MnZnAsF in P3m1, no. 156, at a pressure of 6 GPa by HSEsol => largest atomic spin magnetic moment 4.220 μB
ordered Hf₀.₇₅Ti₀.₂₅S₂, nanosheet, +1% in-plane biaxial strain by PBEsol (remark: without LO-TO splitting) => highest phonon wavenumber at q = 0 (without LO–TO splitting) 341 cm^-1
HfNiGe in F4̄3m, no. 216 by PBEsol (remark: doubtful) => ε(0) 24.0
Ga₃AlN₃Sb in P3m1, no. 156 by rev-vdW-DF2 => length of lattice vector a 3.167 Å, unit-cell parameter c 13.96 Å, mass per unit volume 5.480 g/cm^3, average nearest-neighbour interatomic distance 2.037 Å, shortest bond length from Al to its first coordination sphere 1.898 Å, maximum distance from Al to its first-shell neighbors 1.917 Å
ordered MoS₀.₅Se₁.₅, nanosheet, +0.75% in-plane biaxial strain by PBE0@PBE => calculated electronic band gap 2.59 eV
In₂YAlN₄ in P3m1, no. 156, (0001) plane strained biaxially by +2.25%, remaining dimensions unchanged by PBE => elastic strain energy 12.51 meV atom⁻¹, avg. in-plane stress (+ = tension) 5.851 GPa
Al2O3 in Pna21, +2% biaxial strain in the (001) plane, other dimensions held by r2SCAN (remark: doubtful) => mh* (harmonic average over directions) 1.619 m₀
LiLaPbP2 in Pmmm by PET-OMAD-S (machine-learned potential) => ΔHf -0.71 eV atom⁻¹
cubic In₂Ge₂O₇, +2.4% [111] uniaxial strain, lateral dimensions fixed by HSE06@PBE => calculated minimum direct energy gap 2.484 eV [measured: unstrained In2Ge2O7 (C2/m): band gap = 4.43 eV]
AgAu₃O₂ in R3̄m, no. 166 by PBE+U+D3(BJ) => mh* (harmonic average over directions) 0.344 m₀, Voigt–Reuss–Hill shear modulus 8.36 GPa, modulus of elasticity (Hill average) 24.15 GPa, stiffness matrix element C11 89.14 GPa, stiffness matrix element C12 58.86 GPa
ZrSnPtSe₆ in R3, no. 146, under biaxial strain of -0.8% in the (0001) plane by rev-vdW-DF2 => length of lattice vector a 6.463 Å, unit-cell parameter c 18.39 Å, mass per unit volume 6.580 g/cm^3, average nearest-neighbour interatomic distance 2.585 Å, shortest bond length from Sn to its first coordination sphere 2.712 Å, maximum distance from Sn to its first-shell neighbors 2.743 Å
GeSiN2O in Cm, +2% biaxial strain in the (001) plane, other dimensions held by PBEsol => mh* (harmonic average over directions) 2.165 m₀, avg. in-plane stress (+ = tension) 6.067 GPa
CuZnO2 in P-4m2 by SevenNet-l3i5 (machine-learned potential) => stiffness matrix element C44 32.00 GPa, Poisson's ratio from the Hill-averaged bulk and shear moduli 0.430, aggregate compressional wave velocity VP 5.234 km s⁻¹, speed of sound (shear waves, polycrystal) 1.828 km s⁻¹, elastic Debye temperature θD 269.4 K
simple cubic Sn by LDA => density of electronic states g(E) within roughly 0.4 eV on either side of the Fermi level 0.556 states/eV per atom
Cs₂ReCl₆ in Fm3̄m, no. 225 by PBEsol => K0 12 GPa
BaSrZr₂O₆ in P4/mmm, no. 123, shear strain of +5.4% between the [100] and [001] directions by r2SCAN => mh* (harmonic average over directions) 1.361 m₀, elastic strain energy 11.18 meV atom⁻¹, shear stress 4.549 GPa